Calculated properties

With harmonic transition-state theory on RPBE//rev-vdW-DF2, we obtain for the reaction Mo(CH2CHCH2)Cp(CO)2* → Mo(CH2CHCH2)Cp(CO)* + CO* on Mo(110) precovered with 4.6 O per nm² (cell cross-section 1.75 nm^2) (remark: may be too fast, as any rise to the separated fragments isn't counted) a 200 °C forward rate constant, log10(k/s⁻¹) of 9.1, a 300 °C forward rate constant, log10(k/s⁻¹) of 9.8 and a 400 °C forward rate constant, log10(k/s⁻¹) of 10.2. Calculations on the reaction Rh(CH2CHCHCH2)(Cp)* → Rh(cyclo[CCHCHCHCH])(CH2CHCHCH2)* + H* on Rh(211) precovered with 7.3 CO per nm² (cell cross-section 1.78 nm^2) with harmonic transition-state theory on RPBE//rev-vdW-DF2 (remark: may be too fast, as any rise to the separated fragments isn't counted) yield a 200 °C forward rate constant, log10(k/s⁻¹) of -1.5, a 300 °C forward rate constant, log10(k/s⁻¹) of 1.0, a 400 °C forward rate constant, log10(k/s⁻¹) of 2.8 and a log10(s_r) at 300 °C, with s_r the reactive sticking coefficient without blocking by the layer of -17.6.